DFT results

GaMn4Ge (Cmcm, no. 63) / HSE06 / computed band gap 0.0 eV
Hf3Au2CuAl3 (P-62m), (10-10) surface, 17.5 Å film / PBEsol / computed band gap 0.0 eV